{"formula": "hydrolysis of Ge(SiH3)3–SiH3 (a cluster mimicking SiGe) at the Ge–Si bond promoted by NH3(aq)", "case": "direct reaction in 1 M etchant without forming an adduct, 3 extra explicit solvent waters", "xc": "r²SCAN-D4/SMD//B3LYP-D4", "remark": "this method missed its lab check", "Gibbs energy of the reactant complex relative to the separated reactants (25 °C) [kJ/mol]": 32.2, "Gibbs energy of the first transition state relative to the separated reactants (Ge-O forms and Ge-Si breaks, 25 °C) [kJ/mol]": 173.0, "Gibbs energy of the intermediate relative to the separated reactants (with the bond broken and a new group on the center, 25 °C) [kJ/mol]": 152.8, "Gibbs energy of the second transition state relative to the separated reactants (H transfer, 25 °C) [kJ/mol]": 149.4, "Gibbs energy of the product complex relative to the separated reactants (25 °C) [kJ/mol]": 52.7}
{"formula": "magnesium and zirconium co-doped AlN, hexagonal BN-like polymorph with planarity enforced, 8.33% and 8.33% of cation sites respectively", "case": "on a wurtzite-phase (0001) template at +2% epitaxial strain, single quasirandom Al40Mg4Zr4N48 supercell", "xc": "r²SCAN+rVV10", "mean Bader charge of Al [e]": 2.52, "mean Bader charge of Mg [e]": 1.70, "mean Bader charge of Zr [e]": 2.30, "mean Bader charge of N [e]": -2.44}
{"formula": "HfO2", "sg": "No. 29", "case": "F incorporated on the O sublattice neighboring Sc incorporated on the Hf sublattice, charge -1, spin 1/2, on the O site with 3 Hf at a mean 2.10 Å, about C1 symmetry, nucleus: Hf with 6 O at 2.06 to 2.34 Å and 1 F at 2.32 Å, with the most spin", "xc": "PBEsol on HSE06 geometries", "remark": "hardly checked against measurements for such a metal; this charge is never the stable one; the electron may be partly the host's own; the orbital term is left out, and may be large; the isotropic part lacks core polarization", "isotropic ¹⁷⁷Hf hyperfine coupling a [MHz]": 12.4, "axial ¹⁷⁷Hf hyperfine coupling b (A∥ = a + 2b) [MHz]": 6.02}
{"formula": "c-Si", "case": "Pt at a substitutional site neighboring Sb at a substitutional site, charge 0, spin 1/2, about Cs symmetry, nucleus: Si with 4 Si at 2.35 to 2.37 Å, 5.94 Å from the atom with the most spin, mean of 2 alike", "xc": "HSE", "remark": "the isotropic part lacks core polarization", "principal ²⁹Si hyperfine value (smallest in size) [MHz]": -17.9, "principal ²⁹Si hyperfine value (middle in size) [MHz]": -18.3, "principal ²⁹Si hyperfine value (largest in size) [MHz]": -25.9}
{"formula": "gaseous GaMe2(O2CH)", "case": "name: (formato)dimethylgallium", "xc": "binary-encounter-Bethe (BEB) theory on Hartree-Fock orbitals with an ωB97M-V threshold", "remark": "this method missed its lab check", "peak total electron-impact ionization cross section [Å²]": 12.8}
{"formula": "α-cristobalite SiO2(101) with a single-silanol density of 4.9 nm⁻²", "case": "gain peak (mostly the O-H stretch of OH bonded to Hf and Si) in the infrared difference spectrum (after less before, reacting groups only, field normal to the surface, 20 cm-1 line width) of the step Hf-O-H* + ZnEt2 → Hf-O-ZnEt* + C2H6 (earlier: HfCl4 binds at O-H and loses Cl as HCl, then H2O replaces the grafted group's Cl with OH, releasing HCl (three times)), 1.6 nm² supercell", "xc": "r²SCAN+rVV10", "remark": "such values missed their lab check in r2SCAN+rVV10; the product may have lower forms", "harmonic wavenumber [cm-1]": 3665}
{"formula": "tetragonal O3SrTi", "sg": "No. 140", "case": "Au incorporated on the Ti sublattice, charge -3, atom: Ti with 6 O at 1.75 to 2.10 Å, 4.6 Å from the defect", "xc": "r²SCAN", "Bader charge of Ti (ground state) [e]": 2.23, "change in the Bader charge of Ti (from the perfect crystal) [e]": -0.06}
{"formula": "antipolar Pbca phase of Hf0.5Zr0.5O2 with Ba substituted on 6.25% of the cation sites and 3.12% of the O sites vacant for charge compensation", "case": "on a (001) polar-phase template at 0% epitaxial strain, in its own energetically favored orientation, one Hf15Zr15Ba2O62 quasirandom configuration", "xc": "r²SCAN+rVV10", "mean Bader charge of Ba [e]": 1.54, "mean Bader charge of Hf [e]": 2.72, "mean Bader charge of Zr [e]": 2.68, "mean Bader charge of O [e]": -1.35}
{"formula": "PdSi", "sg": "No. 62", "case": "suspended (100)-oriented film, 0.56 nm in thickness,, 8 atomic layers thick, terminated on each side by Si 0.97 Å above the next Pd plane before relaxation, current in the [010] direction at 300 K", "xc": "RPBE on rescaled r²SCAN geometries", "remark": "not checked against measurements", "ballistic conductance per width (Fermi level shifted by -0.2 eV) [G₀/nm]": 2.88, "ballistic conductance per width (Fermi level shifted by -0.1 eV) [G₀/nm]": 2.86, "ballistic conductance per width (Fermi level shifted by +0.1 eV) [G₀/nm]": 3.82, "ballistic conductance per width (Fermi level shifted by +0.2 eV) [G₀/nm]": 4.52}
{"formula": "α-Al2O3", "sg": "R-3c", "case": "La on Al's site next to a vacancy of O, charge -1, spin 1/2, about C1 symmetry, nucleus: La with 9 O at 2.21 to 3.03 Å, part of the defect and with the most spin", "xc": "r²SCAN on HSE06 geometries", "remark": "hardly checked against measurements for such a metal; the orbital term is left out, and may be large; the isotropic part lacks core polarization", "isotropic ¹³⁹La hyperfine coupling a [MHz]": 118, "axial ¹³⁹La hyperfine coupling b (A∥ = a + 2b) [MHz]": 26.0}
{"formula": "zinc-blende GaAs", "sg": "F-43m", "case": "Ga on As's site next to S on As's site, charge +1, spin 1, about Cs symmetry, nucleus: As with 4 Ga at 2.45 to 2.49 Å, 3.94 Å from the atom with the most spin, mean of 2 alike", "xc": "HSE", "remark": "the ground state is unsure; the isotropic part lacks core polarization; in a test radical the isotropic part was over 25% off the all-electron value", "principal ⁷⁵As hyperfine value (smallest in size) [MHz]": 8.52, "principal ⁷⁵As hyperfine value (middle in size) [MHz]": 9.78, "principal ⁷⁵As hyperfine value (largest in size) [MHz]": 46.1}
{"formula": "Cu", "sg": "No. 225", "case": "randomly distributed Ta_Cu substitutional defects, c = 2.9/100 per lattice site, no phonons, direction-averaged", "xc": "r²SCAN + Kubo-Greenwood on PBEsol geometries", "residual resistivity [μΩ cm]": 36.2, "residual resistivity per defect concentration [μΩ cm per % of sites]": 13}
{"formula": "amorphous ternary oxide containing gallium and zinc in a mole ratio of 1 to 1", "case": "Zn atom (neighbours O at 1.88, 1.94, 2.03 and 2.12 Å; nearest metal Ga at 2.81 Å; 2.55 Å from the defect) at an O vacancy (charge +2; the missing O was bonded to 1 Ga and 2 Zn; nearest metals Zn at 2.5 Å, Zn at 2.5 Å, Ga at 2.8 Å, Ga at 3.1 Å and Ga at 3.4 Å)", "xc": "r²SCAN", "remark": "not checked against measurements; a learned potential made the glass; includes a lasting rearrangement of the glass; without the cell's charged background, about 0.2 eV higher per unit of positive charge; with the core hole its sign may differ", "initial-state Zn 1s binding-energy shift (relative to its element's mean in the defect-free film) [eV]": 0.51, "initial-state Zn 1s binding-energy shift (relative to the same atom without the defect) [eV]": 0.48}
{"formula": "bare Cr2O3(01-12)", "case": "reaction Cr* + NbCl5(g) → [1 Nb in Cr's place, with 2 Cl adsorbed]* + CrCl3(g) at a top Cr atom (originally bonded to 5 O), 1.32 nm² cell", "xc": "HSE06-D3(BJ)//r²SCAN+rVV10", "remark": "not checked against measurements", "reaction energy of the conversion [eV]": -1.61}
{"formula": "H loss from adsorbed CH3CHCH2 to give CH2CHCH2* and H* on the Al/Co termination of CoAl(110) after preadsorption of 6.6 AlCl/nm²", "case": "0.91 nm² surface supercell", "xc": "harmonic transition-state theory on r²SCAN+rVV10//rev-vdW-DF2", "remark": "the same calculation in rev-vdW-DF2 missed its lab check on clean surfaces' barriers; the layer rearranges into a higher form than its reference, and a lower one may exist; the slab's lower magnetic state isn't used", "log10 of the forward rate constant in s⁻¹ (200 °C)": -0.3, "log10 of the forward rate constant in s⁻¹ (300 °C)": 2.0, "log10 of the forward rate constant in s⁻¹ (400 °C)": 3.7, "log10 of the reaction probability per collision from the gas (300 °C, if the layer doesn't block it)": -10.3}
{"formula": "diamond-cubic Ge", "sg": "Fd-3m", "case": "interstitial Zn, at the measured lattice, charge +1, spin 1/2, about Td symmetry, nucleus: Ge with 4 Ge at 2.44 to 2.45 Å, 4.71 Å from the atom with the most spin, mean of 12 alike", "xc": "HSE", "remark": "probably depends on the cell's size; the isotropic part lacks core polarization", "isotropic ⁷³Ge hyperfine coupling a [MHz]": -3.28, "axial ⁷³Ge hyperfine coupling b (A∥ = a + 2b) [MHz]": -0.40}
{"formula": "amorphous InGaZnO_x (In/Ga/Zn molar ratio 3/1/1)", "case": "Ga atom (bonded to 4 O; to 5 O without the defect; 2.44 Å from the defect) at an O vacancy (charge 0; the missing O was bonded to 1 In and 2 Ga; nearest metals In at 1.5 Å, Ga at 1.6 Å, Ga at 2.4 Å, Zn at 2.7 Å and In at 3.4 Å)", "xc": "r²SCAN", "remark": "such values missed their lab check; a learned potential made the glass", "quadrupole coupling C_Q of ⁷¹Ga [MHz]": -10.3, "field-gradient asymmetry η": 0.41}
{"formula": "Ru(10-11) slab with a single Ti-for-Ru substitution at 0.3 Å depth", "xc": "rev-vdW-DF2", "remark": "this method missed its lab check on pure metals", "substitution energy (Ti taken from solid Ti, Ru returned to solid Ru) [eV]": -1.31, "segregation energy (from the like site 4.4 Å deep, negative if this site is favored) [eV]": -0.21}
{"formula": "amorphous TiSi2O6", "case": "one triplet O2 molecule", "xc": "rev-vdW-DF2 on r²SCAN+rVV10 geometries", "remark": "not checked against measurements; a learned potential made the glass; the search can miss sites where the gas takes an electron or reacts", "barrier to permeation (highest point of the easiest path through the glass, relative to the free gas, median over 5 cells) [eV]": 0.85, "barrier to diffusion (highest point of the easiest path through the glass, relative to the lowest site, median over 5 cells) [eV]": 1.09}
{"formula": "amorphous InGaZnO_x (In/Ga/Zn molar ratio 3/2/1)", "case": "Ga atom (bonded to 4 O; 3.68 Å from the defect) at an O vacancy (charge 0; the missing O was bonded to 1 In, 1 Ga and 2 Zn; nearest metals In at 1.7 Å, Zn at 1.9 Å, Zn at 2.2 Å, Ga at 2.6 Å and In at 3.6 Å)", "xc": "HSE06 on r²SCAN geometries", "remark": "such values missed their lab check; a learned potential made the glass; includes a lasting rearrangement of the glass", "quadrupole coupling C_Q of ⁷¹Ga [MHz]": 5.4}
{"formula": "O vacancy with 2 H atoms added near the interface between HfO2 and Ge(001)", "case": "0.4 Å from the upper (001) face of Ge, interface 1, into amorphous HfO2", "xc": "HSE", "remark": "one site in one model; this method missed its lab check", "isotropic Ge-73 hyperfine coupling of the atom with the most spin (charge state +1) [MHz]": -200.8}
{"formula": "ordered Ga0.75Al0.25P", "sg": "No. 215", "case": "W incorporated on the Ga sublattice, ordered alloy", "xc": "r²SCAN with HSE06 band edges", "remark": "spin-orbit coupling matters here, and is left out; less sure for a partly filled d or f shell", "transition level above valence band (+1/0) [eV]": 1.17, "transition level below conduction band (+1/0) [eV]": 1.12, "transition level above valence band (0/-1) [eV]": 1.77, "transition level below conduction band (0/-1) [eV]": 0.51}
{"formula": "HfO4Si", "sg": "No. 141", "case": "Si on the Hf site neighboring Si on the Hf site, defect charge of 0", "xc": "r²SCAN", "remark": "such values missed their lab check; the frozen core may make Si's shifts 10 to 20% too large", "initial-state Si 2p binding-energy shift from the perfect crystal (mean over 2 atoms 2.1 Å from the defect's centre) [eV]": 1.98}
{"formula": "Si solute at a symmetric Σ11 (113)/[1-10] tilt boundary in BCC W", "case": "replacing W, 1.0 solute atoms per nm²", "xc": "PBEsol + Landauer transport", "remark": "the same calculation in r2SCAN missed its lab check on pure metals' clean boundaries; may not be converged", "specific resistance added to the clean boundary's [fΩ m²]": 0.030, "specific resistance [fΩ m²]": 1.27, "mean electron reflection probability [%]": 54.4, "Landauer conductance per area [×10¹⁵ S/m²]": 0.4297}
{"formula": "clean (0001) surface of hexagonal La2O3", "case": "N atom (bonded to 2 C and Hf, and to La of the surface; one of 3 alike) of intact adsorbed HfCp(NMe2)3, 0.83 nm⁻² coverage", "xc": "HSE06 ΔSCF on r²SCAN+rVV10 geometries", "remark": "not checked against measurements; a little less sure, as it converged slowly", "core-level N 1s binding-energy shift (relative to N bonded to 2 C and Hf in gaseous HfCp(NMe2)3, a mean over 3 such atoms) [eV]": -0.34}
{"formula": "clean GaSb (110)", "case": "reaction AsH2C(CH3)3(g) → AsHC(CH3)3* + H* (dissociative adsorption; AsHC(CH3)3 goes to the Ga atom and H to the Sb atom) at two bonded surface atoms (bare Ga and bare Sb), surface cell area 1.58 nm²", "xc": "r²SCAN+rVV10", "remark": "this method missed its lab check on barriers", "activation barrier (from the adsorbed state) [eV]": 1.26, "transition-state energy (relative to the separated reactants) [eV]": 0.28, "reverse barrier [eV]": 0.93}
{"formula": "reaction Ni(CH2CHCH2)(Cp)* → Ni(CH2CCH2)(Cp)* + H* on Ni-terminated δ-Ni2Si(100) (axes b < a < c) precovered with 4.8 I per nm²", "case": "1.05 nm² surface supercell", "xc": "RPBE//rev-vdW-DF2", "remark": "the barrier may be too high, as the path starts above the reactants' lowest state; the layer rearranges into a higher form than its reference, and a lower one may exist; a lower path may have been missed; any barrier to entering the layer is left out", "energy of the transition state relative to the gas-phase reactant [eV]": 1.98}
{"formula": "SH-treated C dangling bond (Si3 back-bonded) near the SiO2/4H-SiC interface on the polar faces", "case": "1.0 Å deep in 4H-SiC, interface 2, C-face (000-1) 4H-SiC/SiO2", "xc": "HSE", "remark": "one site in one model; shallow levels aren't counted; a lower structure may be missing; a nearby site is lower; a lower state of another sort isn't counted; its depth differs with its charge", "stable charge with the Fermi level at the VBM of 4H-SiC [e]": 1, "stable charge with the Fermi level at the CBM of 4H-SiC [e]": 0.00}
{"formula": "fluorinated wurtzite ZnO(10-10), with 11.9 F per nm²", "case": "C atom (bonded to H and 2 C) of intact adsorbed acetylacetone (enol), coverage 0.75 per nm²", "xc": "HSE06 ΔSCF on r²SCAN+rVV10 geometries", "remark": "not checked against measurements; the surface is metastable, as it has a lower form; at best metastable, as a reacted form is lower; a bond of the surface opens", "core-level C 1s binding-energy shift (relative to C bonded to H and 2 C in gaseous Hacac) [eV]": 1.22}
{"formula": "bare RuAl(110)", "case": "ordered monolayer of the alkyne C10H18 (R-C≡CH → RCC* + ½ H2, R = octyl), 3.99 molecules per nm², 1 per cell", "xc": "r²SCAN+rVV10 on rev-vdW-DF2 geometries", "remark": "not checked against measurements; r2SCAN+rVV10's magnetism here may be an artefact", "reaction energy per molecule (from the uncoated surface and the gas, negative if favourable) [eV]": -3.07, "work function of the uncoated surface [eV]": 4.81}
{"formula": "solid Bi(C10H21O)3 (C10H21O has SMILES CC(C)C([O-])(C(C)C)C(C)C)", "case": "P21/c phase, molecular solid, 4 formula units in each primitive cell", "xc": "rev-vdW-DF2", "density [g/cm³]": 1.455, "lattice constant along the unique axis [Å]": 11.217}
{"formula": "three-coordinated Si defect (2 × Si, 1 × O neighbors) near the interface of Si(001) with HfO2", "case": "0.6 Å into the Si from interface 2, the lower (001) face of Si against HfO2, total charge 0, reaction: Si-H + H2O → Si-OH + H2", "xc": "HSE", "remark": "one path at one site in one model; more than one step, with one saddle converged; not checked against measurements", "energy of the transition state relative to the neutral passivated site alone and H2O in the gas [eV]": 1.68}